Simulation summary

1. rhombohedral KHBr$_{2}$ in R$\bar{3}$m: AM05 average electron effective mass 0.45 m_0
2. Li3AgLu4S8 in P-3m1: r2SCAN average electron effective mass 0.52 m_0
3. monoclinic LiBiO$_{2}$ in P2$_{1}$/m: EV93 average electron effective mass 0.75 m_0
4. monoclinic BaAsTe$_{2}$F in C2/m: HSE06+D3(BJ) average electron effective mass 0.06 m_0
5. CsRb2Ag3As2 in R-3m, -1.5% biaxial strain in the (0001) plane: TASK average electron effective mass 0.35 m_0
6. ZrS2Br2 in C2/m: r2SCAN+D3(BJ) (remark: doubtful) average electron effective mass 1.85 m_0
7. rhombohedral MgIn$_{2}$HfO$_{6}$ in R$\bar{3}$: r2SCAN average electron effective mass 0.35 m_0
8. MgAlInSiO6 in R3: r2SCAN average electron effective mass 0.38 m_0
9. rhombohedral GaAl$_{4}$PAs$_{4}$ in R3m: PBEsol average electron effective mass 0.33 m_0
10. orthorhombic Ag$_{2}$InF$_{5}$ in Cmcm, biaxial ε$_{∥}$ = +1%, (010) plane: r2SCAN average electron effective mass 0.51 m_0
11. SrCu2GeTe4 in I-42m: r2SCAN (remark: doubtful: it relaxed to a cell whose proportions differ from the given one's by over 8%) average electron effective mass 0.37 m_0
12. rhombohedral Mg$_{2}$GaBiO$_{6}$ in R3: PBEsol+D3(BJ) average electron effective mass 0.32 m_0
13. open-framework silicon (Si24) in Cmcm, under uniaxial strain of +1.6% in the [001] direction: LDA (remark: doubtful: the result may have an error that comes from the set-up or the analysis) average electron effective mass 0.28 m_0; vs measured: unstrained Si (phase not stated): electron mass 0.19 m_e (light electrons (smaller of two masses))
14. Pb3ZrTiSnO9 in Cm, -1.5% biaxial strain in the (010) plane: PBEsol average electron effective mass 0.36 m_0
15. cubic BeHg$_{3}$S$_{4}$ in P$\bar{4}$3m: PBEsol average electron effective mass 0.08 m_0
16. CHN5O3 in Cc: r2SCAN+rVV10 (remark: doubtful) average electron effective mass 7.66 m_0
17. rhombohedral BiAsSe$_{3}$ in R3m: r2SCAN+D4 average electron effective mass 0.21 m_0
18. herzenbergite (tin monosulfide), biaxial ε$_{∥}$ = -1.6%, (001) plane: PBEsol (remark: doubtful: it relaxed to a cell whose proportions differ from the given one's by over 8%) average electron effective mass 0.17 m_0; vs measured: unstrained SnS (orthorhombic, Pnma): electron mass 0.45 m_e (density-of-states)
19. tetragonal calcium zirconate in I4/mcm: r2SCAN average electron effective mass 0.84 m_0
20. orthorhombic CaPb$_{2}$Te$_{3}$ in Immm, under uniaxial strain of +0.5% in the [010] direction: PBEsol average electron effective mass 0.15 m_0
21. monoclinic Ga$_{2}$AlP$_{3}$ in Cm, biaxial ε$_{∥}$ = +2%, (010) plane: PBEsol+D3(BJ) average electron effective mass 0.28 m_0
22. rhombohedral ordered PbSe$_{0.8}$Te$_{0.2}$ in R3m: r2SCAN average electron effective mass 0.39 m_0
23. monoclinic Na$_{4}$K$_{2}$I$_{5}$Cl in C2/m, +1.2% shear deformation between [010] and [001]: PBEsol average electron effective mass 0.30 m_0
24. defect chalcopyrite CdAl2Te4 in I-4: LDA average electron effective mass 0.29 m_0
25. trigonal ordered Mg$_{0.125}$Zn$_{0.875}$O in P3m1: LAK average electron effective mass 0.24 m_0
26. C26H16O2 in P21/c, +3% biaxial strain in the (010) plane, other dimensions held: r2SCAN+D3(BJ)-ATM average electron effective mass 2.07 m_0
27. monoclinic ordered Al$_{0.5}$Ga$_{0.5}$Te in Cm, biaxial ε$_{∥}$ = -1.5%, (001) plane: HSE06+D3 (remark: doubtful) average electron effective mass 0.27 m_0
28. triclinic C$_{7}$H$_{6}$ClNO$_{2}$ in P$\bar{1}$, pressure: 4.5 GPa: r2SCAN+D3(BJ) average electron effective mass 4.06 m_0
29. rhombohedral CaSiH$_{6}$ in R$\bar{3}$: PBEsol average electron effective mass 0.39 m_0
30. tetragonal NaBaAgHfS$_{4}$ in P$\bar{4}$2$_{1}$m: r2SCAN average electron effective mass 0.71 m_0
31. triclinic C$_{4}$H$_{6}$Cl$_{10}$Si$_{4}$ in P$\bar{1}$, pressure: 2 GPa: r2SCAN+rVV10 average electron effective mass 1.78 m_0
32. HgO in P3221, -1% uniaxial strain along [11-20]: rev-vdW-DF2 (remark: doubtful: the k-points may have missed a band edge, or a crossing of bands) average electron effective mass 1.77 m_0